DFT results

wurtzite gallium nitride in P6₃mc, O interstitial, charge 0, Cs symmetry by PBEsol at r2SCAN's lattice -> O–N bond length at the defect 1.451 Å
α-cristobalite SiO₂ (101) with a trimethylsiloxy grafting density of 2.4 nm⁻² and a surface OH density of 2.4 nm⁻², O atom (in N2O; bonded to N, and to Si of the surface) of reacted N2O (turned into CH3N2O (with CH3 from the slab, on Si)), coverage 0.61 per nm² by r2SCAN+rVV10 (remark: one of several forms of this termination; other products may be lower) -> d(O–N) 1.39 Å, O–Si(surf) bond length 1.69 Å, height h above the top non-H atom of the adsorbate-free slab -0.2 Å
clean NiAl(110), O atom (bonded to N, and to Al of the surface) of intact adsorbed NO, coverage 1.08 per nm² by r2SCAN+rVV10 -> d(O–N) 1.42 Å, O–Al(surf) bond length 1.84 Å, height h above the top non-H atom of the adsorbate-free slab 1.5 Å
Ru(0001) surface with a monolayer of hydrogen adsorbed at fcc hollow sites, O atom (bonded to N) of intact adsorbed NO, coverage 0.99 per nm² by r2SCAN+rVV10 (remark: a bond of the surface opens) -> d(O–N) 1.20 Å, height h above the top non-H atom of the adsorbate-free slab 2.7 Å
β-silicon nitride, O interstitial, charge +1, C1 symmetry by r²SCAN -> O–N bond length at the defect 1.319 Å, net spin magnetic moment 1 μB
bare α-Al2O3(0001), surface O atom (bonded to N of the adsorbate; 2.3 Å above the adsorbate-free surface's top heavy atom) beside reacted NF3 (split into NO (with O from the slab, with no bond to the surface) and 3 × F (on Al)), coverage 0.73 per nm² by r2SCAN+rVV10 (remark: other products may be lower) -> d(O–N_ads) 1.09 Å